Calculations on iron germanium sulfide [Fd-3m, no. 227] ((001) biaxial strain, ε = -1.6%) with DFT (PBE) yield a N(E) within ~0.4 eV of E<sub>F</sub> of 0.498 states/eV per atom.

Calculations on WSTe [Pm, no. 6] (under uniaxial strain of -1% in the [010] direction) with r2SCAN+D3(BJ) yield a N(E) within ~0.4 eV of E<sub>F</sub> of 0.242 states/eV per atom, a strain energy E<sub>s</sub> of 1.098 meV atom⁻¹ and a σ (uniaxial, tension positive) of -1.509 GPa.

Calculations on Ti<sub>6</sub>C<sub>5</sub>N [P-3m1, no. 164] (lattice fixed to that of Zr<sub>6</sub>C<sub>5</sub>N) with PW91 yield a N(E) within ~0.4 eV of E<sub>F</sub> of 0.251 states/eV per atom.

Calculations on CrHf<sub>4</sub>NbN<sub>6</sub> [P-3m1, no. 164] with r2SCAN+rVV10 yield a N(E) within ~0.4 eV of E<sub>F</sub> of 0.292 states/eV per atom, a spin polarization P close to the Fermi level of -4.99 % and a maximum spin magnetic moment on a single atom of 2.167 μB.

Calculations on CrSe2 [Fd-3m] with LDA (VWN) yield a N(E) within ~0.4 eV of E<sub>F</sub> of 0.675 states/eV per atom, a spin polarization P close to the Fermi level of 68.28 % and a maximum spin magnetic moment on a single atom of 2.300 μB.

Calculations on WMo2N3 [C2/m] (+4.5% shear strain between [001] and [010]) with DFT (PBE) yield a N(E) within ~0.4 eV of E<sub>F</sub> of 0.470 states/eV per atom, a strain energy E<sub>s</sub> of 14.68 meV atom⁻¹ and a shear stress τ of 10.22 GPa.

With r2SCAN meta-GGA, we obtain for Nb<sub>3</sub>AlC<sub>2</sub> [P6<sub>3</sub>/mmc, no. 194] ((0001) biaxial strain, ε = +2%) a N(E) within ~0.4 eV of E<sub>F</sub> of 0.330 states/eV per atom, a strain energy E<sub>s</sub> of 13.44 meV atom⁻¹ and an avg. in-plane stress (+ = tension) of 7.784 GPa.

With rSCAN, we obtain for luberoite (Pt<sub>5</sub>Se<sub>4</sub>) a N(E) within ~0.4 eV of E<sub>F</sub> of 0.311 states/eV per atom.

With r2SCAN meta-GGA, we obtain for bcc arsenic a N(E) within ~0.4 eV of E<sub>F</sub> of 0.498 states/eV per atom.

Calculations on Mn<sub>3</sub>PtN [R-3m, no. 166] (8 GPa) with DFT-LDA yield a N(E) within ~0.4 eV of E<sub>F</sub> of 1.278 states/eV per atom and a maximum spin magnetic moment on a single atom of 0.000 μB.

With r2SCAN+rVV10, we obtain for AlBNP [Amm2] (remark: doubtful) a N(E) within ~0.4 eV of E<sub>F</sub> of 0.106 states/eV per atom.

With DFT (PBEsol), we obtain for IrCo [R-3m, no. 166] (-2.4% biaxial strain in (0001), no Poisson relaxation) a N(E) within ~0.4 eV of E<sub>F</sub> of 1.241 states/eV per atom, a maximum spin magnetic moment on a single atom of 1.312 μB, a strain energy E<sub>s</sub> of 38.62 meV atom⁻¹ and an avg. in-plane stress (+ = tension) of -22.04 GPa.